Calculated properties

CrNb₄N₅(100) (space group I4/m) (6.9 Å thick layer) was studied in HSE06 hybrid DFT, where its density of states within about 0.2 eV of the Fermi energy equals 0.253 states/eV per atom and its spin polarization near EF equals -28.36 %.